β-Ga2O3 (space group C2/m), Be on Ga's site next to S on O's site, charge +3, on the O site with 4 Ga at 1.87 to 2.07 Å and the Ga site with 6 O at 1.94 to 2.07 Å, atom: Be with 3 O at 1.58 to 1.65 Å and 1 S at 2.12 Å, part of the defect
functional: HSE06 ΔSCF on r2SCAN geometries
remark: such values missed their lab check, which had only other elements
Be 1s core-level binding energy shift relative to substitutional Be on the Ga site in charge state -1: 1.74 eV

cubic diamond (C), substitutional Be impurity complexed with a substitutional Al impurity, charge -1, atom: Be with 6 C at 1.62 to 1.93 Å and 1 Al at 1.96 Å, part of the defect
functional: PBEsol ΔSCF on r2SCAN geometries
remark: such values missed their lab check, which had only other elements; one k-point can split like atoms by about 0.3 eV
Be 1s core-level binding energy shift relative to substitutional Be on the C site in charge state -2: 5.31 eV

4H-SiC, Be on the C site, 4H polytype, charge +2, on the C site with 4 Si at 1.89 Å, atom: Be with 3 C at 1.83 to 1.84 Å and 6 Si at 2.20 to 2.44 Å, part of the defect
functional: PBEsol ΔSCF on r2SCAN geometries
remark: such values missed their lab check, which had only other elements
Be 1s core-level binding energy shift relative to substitutional Be on the Si site in charge state -2: 3.50 eV

zinc-blende GaAs (space group F-43m), As on Ga's site next to Be on Ga's site, charge -1, atom: Be with 4 As at 2.29 Å, part of the defect
functional: PBEsol ΔSCF on r2SCAN geometries
remark: such values missed their lab check, which had only other elements; one k-point can split like atoms by about 0.3 eV; less sure, as charge may have moved towards the hole
Be 1s core-level binding energy shift relative to substitutional Be on the Ga site in charge state -1: 0.03 eV

cubic BN (space group F-43m, No. 216), S on the N site complexed with Be on the B site, charge 0, atom: Be with 3 N at 1.61 Å and 1 S at 1.85 Å, part of the defect
functional: PBEsol ΔSCF on r2SCAN geometries
remark: such values missed their lab check, which had only other elements
Be 1s core-level binding energy shift relative to substitutional Be on the B site in charge state -1: 0.83 eV

wurtzite GaN, S on the N site complexed with Be on the Ga site, charge 0, atom: Be with 3 N at 1.75 to 1.76 Å and 1 S at 2.14 Å, part of the defect
functional: HSE06 ΔSCF on r2SCAN geometries
remark: such values missed their lab check, which had only other elements
Be 1s core-level binding energy shift relative to substitutional Be on the Ga site in charge state -1: 0.45 eV

bromellite (BeO), O-site vacancy complexed with Li on the Be site, charge +1, atom: Be with 3 O at 1.54 to 1.55 Å, 2.1 Å from the defect
functional: HSE06 ΔSCF on r2SCAN geometries
remark: such values missed their lab check, which had only other elements
ΔBE(Be 1s) vs. defect-free bulk: 1.39 eV